Calculated properties

| Formula | Space group | System | Functional | Remark | Result |
|---|---|---|---|---|---|
| α-cristobalite SiO2(101) with 4.9 single silanols per nm² | - | band of the Hf-O stretch of O bonded to Ge and Hf (mixed with the Ge-O stretch of O bonded to Ge and Hf; one mode per cell) at the reacting site after the step Ge-O-H* + HfCl4 → Ge-O-HfCl3* + HCl (earlier: GeCl4 binds at O-H and loses Cl as HCl, then H2O replaces the grafted group's Cl with OH, releasing HCl (three times)), 1.6 nm² cell | r²SCAN+rVV10 | not checked against measurements; the product may have lower forms | integrated IR absorption intensity per cell, polarised along the surface normal 13 km/mol |
| boundary diffusion of H in hcp Ru along the (11-24)[1-100] symmetric tilt boundary | - | - | RPBE | the same calculation in r2SCAN missed its lab check | activation energy for diffusion along [1-100] (including any defect formation energy) 0.70 eV; activation energy for diffusion along [22-4-3] (including any defect formation energy) 0.62 eV; change in diffusion activation energy from bulk to boundary (direction of lowest activation energy) 0.13 eV; segregation-corrected activation energy difference, Q_gb + E_seg − Q_bulk (easiest direction) -0.23 eV |
| bare buckled-dimer Si(100)-p(2×2) + F (5.1 nm⁻²) | - | recoil ejection of SiF from the surface, kick along the outward normal to the group SiF as a whole, which has 3 Si-Si bonds to the surface and whose Si lies 1.51 Å below the highest atom, 1.18 nm² cell at 0 K, one trajectory after a recoil of 8.243 eV | r²SCAN molecular dynamics | - | atomic-sphere magnetic moment of the SiF group at t = 109.4 fs 0.17 Bohr magnetons; atomic-sphere magnetic moment of the SiF group at t = 135.55 fs 0.19 Bohr magnetons |
| Ir(111) slab with a p(2×2) array of O adatoms in threefold fcc positions (¼ monolayer) | - | N atom (bonded to H and 2 C, and to Ir of the surface; donating an H bond to O) of intact adsorbed HNEt2, coverage 0.98 per nm² | r²SCAN ΔSCF on r²SCAN+rVV10 geometries | its lab check passed, but had no case like this | binding energy of the N 1s photoemission line (zero at the Fermi level, calibrated using one measured line) 399.29 eV |
| monoclinic ZrO₂ | P2₁/c, No. 14 | Os_Zr, charge 0, spin 1, about C1 symmetry, nucleus: O with 1 Os at 2.04 Å and 2 Zr at 2.11 to 2.18 Å, 2.04 Å from the atom with the most spin | r²SCAN on HSE06 geometries | in a test radical the isotropic part was over 25% off the all-electron value | isotropic hyperfine parameter a for ¹⁷O -3.96 MHz; A_dip(¹⁷O) (A∥ = A_iso + 2A_dip) -4.81 MHz |
| ferroelectric orthorhombic HfO₂ | - | Si_Hf–V_O, charge -1, spin 1/2, on the O site with 3 Hf at a mean 2.10 Å, about C1 symmetry, nucleus: Hf with 6 O at 2.00 to 2.29 Å, 3.28 Å from the atom with the most spin | PBEsol on HSE06 geometries | the electron may be partly the host's own | Voronoi atomic spin population ρ 0.074 electrons |
| β-Si₃N₄(0001) functionalized with NH₂ at 6.0/nm² and NH at 6.0/nm² | - | band of the antisymmetric Hf-N stretch of NH2 bonded to Hf (2 modes per cell) at the reacting site before the step N-H* + N-Hf(NH2)3* → (N)2Hf(NH2)2* + NH3 (earlier: HfCl4 binds at N-H and loses Cl as HCl, then NH3 replaces the grafted group's Cl with NH2, releasing HCl (three times)), 1.5 nm² cell | rev-vdW-DF2 | not checked against measurements; less sure, as it couples to atoms that were held | integrated IR absorption intensity per cell, polarised along the surface normal 1.0 km/mol |
| amorphous In-Ga-Zn-O (In:Ga:Zn = 5:1:3) | - | In atom (bonded to 5 O; 3.89 Å from the defect) at an O vacancy with one H 2.5 Å away (charge -1; as H on metal; the missing O was bonded to 3 In and 1 Zn; the metals nearest to the vacant site are In at 1.6 Å, In at 1.8 Å, Zn at 2.7 Å, In at 2.7 Å and In at 3.3 Å) | DFT-r2SCAN | such values missed their lab check, which had only other elements; a learned potential made the glass; metals trap two of the electrons, and in HSE06 such forms are almost never as stable as charge +1 | C_Q(¹¹⁵In) -132 MHz; asymmetry parameter of the nuclear quadrupole interaction 0.67 |
| amorphous In-Ga-Zn-O (In:Ga:Zn = 1:2:1) | - | O atom (bonded to 2 Ga and 1 Zn; 2.64 Å from the defect) at an O vacancy holding one H (charge -1; as H on metal; the missing O was bonded to 1 In and 2 Ga; nearest metals Ga at 1.9 Å, Ga at 1.9 Å, Zn at 3.0 Å, Ga at 3.1 Å and Ga at 3.2 Å) | HSE06 on r²SCAN geometries | such values missed their lab check; a learned potential made the glass; it may ionize in a larger cell; metals trap two of the electrons, and in HSE06 such forms are almost never as stable as charge +1; includes a lasting rearrangement of the glass | oxygen-17 quadrupolar coupling C_Q 5.32 MHz |
| amorphous In-Ga-Zn-O (In:Ga:Zn = 4:1:1) | - | In atom (with a share of the trapped electrons; neighbours O at 2.07, 2.10 and 2.19 Å; nearest metal In at 2.66 Å; 1.47 Å from the defect) at an O vacancy (charge 0; the missing O was bonded to 3 In; nearest metals In at 1.5 Å, In at 2.3 Å, In at 2.8 Å, In at 3.8 Å and In at 3.9 Å) | HSE06 on r²SCAN geometries | such values missed their lab check, which had only other elements; a learned potential made the glass; includes a lasting rearrangement of the glass | C_Q(¹¹⁵In) -479 MHz; asymmetry parameter of the nuclear quadrupole interaction 0.29 |
| monoclinic P21/c HfO₂ with 6.25% cation-site La doping and 1.56% of O sites vacant for charge compensation | - | clamped to the polar phase's (001) plane at -1% biaxial strain, in its own lowest orientation, one quasi-random Hf30La2O63 cell | DFT-PBEsol | not checked against measurements | relative energy (polar Pca2_1 film = 0) -23.9 meV per formula unit |
| amorphous In-Ga mixed oxide with a molar In-to-Ga ratio of 1:5 | - | Ga atom (bonded to 6 O; 2.53 Å from the defect) at interstitial H (charge +1; as a hydroxyl; nearest metals Ga at 2.3 Å, In at 2.4 Å, Ga at 2.5 Å, In at 2.7 Å and Ga at 2.8 Å) | LAK on r²SCAN geometries | such values missed their lab check; a learned potential made the glass | C_Q(⁷¹Ga) 13.5 MHz |